| Compound | Symmetry | System | Functional | Remark | Result |
|---|---|---|---|---|---|
| triclinic WLuO4Cl | P-1, No. 2 | neutral vacancy on the chlorine sublattice, 42-atom host supercell | DFT-PBEsol | - | net spin moment of the cell 1 μB; largest spin moment on one atom 0.108 μB |
| L12 FePd3 | Pm-3m | Rh substituting for Pd, 1 in 24 | DFT-HSE06 | doubtful | net spin moment of the cell 38.05 μB |
| cubic CuBC4N4 | P-43m, No. 215 | substitutional cobalt impurity at the copper site, 1/4 substitution | TASK | - | net spin moment of the cell 2.007 μB; largest spin moment on one atom 2.156 μB |
| monoclinic HfS3 | P2_1/m, No. 11 | substitutional bismuth impurity at the sulfur site (site 3 of 3), 1/24 substitution | rVV10 | doubtful: the moment doesn't fit the electron count, so bands are partly filled on this k-mesh | net spin moment of the cell 0.556 μB; largest spin moment on one atom 0.136 μB |
| double perovskite ReCoBa2O6 | - | substitutional iron impurity at the cobalt site, 1/4 substitution | DFT-PBEsol | not the ground state | net spin moment of the cell 9 μB; largest spin moment on one atom 3.492 μB |
| orthorhombic BeRbF3 | P2_12_12_1, No. 19 | neutral vacancy on the fluorine sublattice (site 3 of 3), 40-atom host supercell | r2SCAN+rVV10 | - | net spin moment of the cell 1 μB; largest spin moment on one atom 0.066 μB |
| 2H-WTe2 | P63/mmc | Au substituting for W, 1 in 8 | mTASK | doubtful: the moment doesn't fit the electron count, so bands are partly filled on this k-mesh | net spin moment of the cell 0.772 μB; largest spin moment on one atom 0.887 μB |
| karrooite (Ti2MgO5) | - | substitutional tungsten impurity at the magnesium site, 1/6 substitution | DFT-r2SCAN | - | net spin moment of the cell 4 μB |